{"compound": "half-Heusler TaFeSb", "space_group": "F-43m", "method": "DFT-PBEsol", "remark": "without LO-TO splitting", "highest optical phonon frequency at Γ [cm-1]": 278}
{"compound": "LuAl", "space_group": "Pm-3m", "system": "+1.6% uniaxial strain along [001]", "method": "DFT-PBEsol", "atomic volume [Å³/atom]": 20.9}
{"compound": "Hf3Ru2Cu", "space_group": "P4/mmm", "method": "DFT-PBEsol", "frequency of the lowest Γ-point optical mode (negative values denote imaginary frequencies) [cm-1]": 69.06}
{"compound": "Ni2Bi", "space_group": "Fd-3m", "method": "DFT-HSE06", "D(E) averaged from about 0.2 eV below to about 0.2 eV above E_F [states/eV per atom]": 0.325, "near-E_F spin polarization [%]": -38.15, "maximum spin magnetic moment on a single atom [μ_B]": 0.577}
{"compound": "B7P2Bi3Sb2", "space_group": "R3m", "system": "pressurized to 2.5 GPa", "method": "DFT-HSE06", "calculated band gap [eV]": 0.70}
{"compound": "Si5C", "space_group": "P3m1", "system": "-0.8% (0001) biaxial strain", "method": "DFT-r2SCAN", "unit-cell edge length a [Å]": 3.569, "c-axis length [Å]": 9.006, "crystal density [g/cm3]": 2.548, "mean nearest-neighbor separation [Å]": 2.123, "shortest center-to-vertex distance in the Si coordination polyhedron [Å]": 1.914, "longest Si–X distance (X = first-shell neighbor) [Å]": 2.341}
{"compound": "Li3As", "space_group": "Pm-3n", "method": "DFT-PBEsol", "remark": "without LO-TO splitting", "highest optical phonon frequency at Γ [cm-1]": 560}
{"compound": "Li2B2STe2Se", "space_group": "C2", "method": "DFT-r2SCAN", "crystal density [g/cm3]": 4.274, "mean nearest-neighbor separation [Å]": 2.181, "unit-cell edge length a [Å]": 10.65, "lattice constant b [Å]": 6.045, "c-axis length [Å]": 5.635, "conventional unit cell angle β [degrees]": 120.6}
{"compound": "Cs2RbWF6", "space_group": "Fm-3m", "method": "PET-MAD-S 1.6 (machine-learned potential)", "frequency of the lowest Γ-point optical mode (negative values denote imaginary frequencies) [cm-1]": -73.43}
{"compound": "CeY3Ag2", "space_group": "P4/mmm", "method": "HSE12s", "calculated band gap [eV]": 0.00}
{"compound": "Mg2NiPd3Al2", "space_group": "I4mm", "method": "PET-OMat-S (machine-learned potential)", "atomic volume [Å³/atom]": 14.9}
{"compound": "NaFeO6Cl", "space_group": "P312", "method": "DFT-PBEsol", "remark": "without LO-TO splitting", "highest optical phonon frequency at Γ [cm-1]": 784}